Computed values

AlGaO$_{8}$P$_{2}$ (Cm, no. 8), on the lattice of AlGaV2O8 by PBEsol (remark: without LO-TO splitting) => highest optical phonon frequency at Γ 1128 1/cm
AgMg$_{4}$Sc$_{4}$Zn (Cmmm, no. 65) by HSE06 => B$_{0}$ 56 GPa
Be$_{2}$N$_{3}$P (Cmc2$_{1}$, no. 36) by GLLB-SC => harmonic mean of the directional hole effective masses 1.023 m₀
Na$_{2}$SSb$_{2}$SeTe$_{2}$ (P1, no. 1) by HSE06 => conduction-band effective mass 0.17 m₀
Fe2Ni2Al (R-3m) by HSE12s => total magnetic moment per atom 1.68 Bohr magnetons per atom
AgF$_{6}$Tc (R$\bar{3}$, no. 148) by WC => DOS within ~0.2 eV of E$_{F}$ 1.618 states/eV per atom, C$_{12}$ 28.76 GPa
C$_{2}$Sc$_{3}$ (P$\bar{3}$m1, no. 164) by WC => DOS within ~0.2 eV of E$_{F}$ 0.455 states/eV per atom
AgPdRhTa (Pmmm, no. 47) by HSE06 => DOS within ~0.2 eV of E$_{F}$ 0.812 states/eV per atom, mean magnitude of the group velocity on the Fermi surface 3.473 10⁵ m/s, G$_{H}$ 54.15 GPa, polycrystalline Young's modulus (Hill) 149.5 GPa, polycrystalline Poisson's ratio ν (Hill average) 0.381, polycrystalline P-wave velocity 4.591 km/s